Simulation summary

| compound | space group | case | functional | shortest V–S bond length, q = -1 [Å] | V displacement from the ideal lattice site, charge state -1 [Å] | shortest V–S bond length, q = -3 [Å] | V displacement from the ideal lattice site, charge state -3 [Å] | shortest V–S bond length, q = -4 [Å] | V displacement from the ideal lattice site, charge state -4 [Å] |
|---|---|---|---|---|---|---|---|---|---|
| stibnite Sb2S3 | Pnma | vanadium (V, which isn't a vacancy) on Sb's site, on the 4c site with 5 S neighbours at a mean 2.70 Å | r2SCAN+rVV10 | 2.43 | 0.22 | 2.47 | 0.26 | 2.37 | 0.40 |